Calculated properties

Cs₂ZrPAs (Immm, no. 71) by PET-OMat-S (machine-learned potential) (remark: doubtful: it relaxed to a cell whose proportions differ from the given one's by over 8%; without LO-TO splitting) → highest optical phonon frequency at Γ 261 cm^-1
Mo₃VS₇Se (Cm, no. 8), point defect Se_S[0] (site 3 of 7), relative to the pure elements, supercell of 24 atoms by PET-OMat-S (machine-learned potential) (remark: doubtful: it includes the strain energy of another functional's geometry) → defect formation energy 0.45 eV
Sb₄SeS₅, 2D sheet by DFT-PBEsol (remark: doubtful) → valence band maximum below the vacuum level 5.84 eV
PtPd2Ni3Si3 (Amm2), (010) surface, 10.6 Å film by DFT-r2SCAN → computed energy gap 0.00 eV